r²SCAN+rVV10 predicts that the reaction N-H* + AlEt3 → N-AlEt2* + C2H6 (first ligand exchange) on β-Si3N4(0001) with 6.0 NH2 and 6.0 NH per nm² (1.50 nm² cell) has a TS distance between the H and C atoms that become bonded of 1.45 Å, a TS distance between the Al and N atoms that become bonded of 1.92 Å, a R(N-H) in the transition-state geometry, bond broken of 1.34 Å, a R(Al-C) in the transition-state geometry, bond broken of 2.17 Å and a lower bound on ν_imag at the transition state of 1387 cm^-1.